[r²SCAN+rVV10] TiSnTe (P4/nmm): ΔEf = -0.48 eV per atom
[a learned potential, harmonic, on a structure that the potential relaxed and DFT didn't] Au₃InSb₂ (No. 189): wavenumber of the lowest-lying q = 0 optical phonon computed with an ML potential (negative for an unstable mode) = 40 1/cm, MLIP highest zone-center phonon frequency without the non-analytical correction = 180 1/cm, phonon ω_min over cell-doubling q (ML potential, < 0 if imaginary) = 26 1/cm, frequency of the most unstable phonon mode with a machine-learned interatomic potential (negative, or 0 if all modes are stable) = 0 1/cm, highest phonon frequency from a machine-learned interatomic potential = 180 1/cm, MLIP-predicted mean phonon wavenumber = 92 1/cm
[phonons alone in r²SCAN, at 300 K] Sr₃Cu₄ (No. 166): electron λ_mfp (300 K, r2SCAN) = 16.2 nm
[isotropic Eliashberg theory in r²SCAN] thiospinel CuRh₂S₄: superconducting transition temperature from isotropic Eliashberg theory = 3.1 K [expt.: superconducting temperature = 4.8 K]
[HSE06] KLiO (Cmce): calculated electronic band gap = 3.07 eV
[G0W0 from r²SCAN] Na2CoAlO4 (P2/m), start: r²SCAN: minimum direct G0W0 band gap (r2SCAN starting point) = 3.35 eV, Eg,dir − Eg (G0W0 on r2SCAN) = 0.00 eV
[r²SCAN+rVV10] monoclinic Rb₂KLuF₆ (remark: without LO-TO splitting): top zone-centre optical mode = 490 1/cm
[vdW-DF3-opt2] InNbTe₂ (No. 187): V/N = 28.7 Å³ per atom
[r²SCAN+rVV10] NaBr₂Cl (No. 123): crystallographic density Dx = 2.89 g cm⁻³, decomposition energy ΔEd (compound minus competing phases) = 110 meV/atom, energy of cohesion = 2.32 eV per atom
[r²SCAN+rVV10] NdPtAsO (No. 129): crystallographic density Dx = 10.06 g cm⁻³, decomposition energy ΔEd (compound minus competing phases) = 92 meV/atom, density of states at the Fermi level = 0.32 per eV per atom
[r2SCAN] HfI (No. 129): photon-energy span of the optically clear window above the lowest-lying plasmon mode = 0.00 eV, bandwidth of hyperbolic dispersion = 0.40 eV, CIE 1976 a,b chroma = 6, L* = 62, CIE a* = -2, b* (yellowness/blueness) = -6
[HSE06] Zr₂RhIrBi₂ (No. 115): calculated electronic band gap = 1.36 eV